DFT results

As2Se2S (Pnma, #62) by r²SCAN+rVV10 -> E_form -0.10 eV per atom
PrRh2Pb (Fm-3m, #225) by r2SCAN -> E_form -0.46 eV per atom
Ho2CoAl8 (P4/mmm, #123) by r2SCAN -> E_form -0.46 eV per atom
La4GeTe3 (Cmmm, #65) by r2SCAN -> E_form -1.71 eV per atom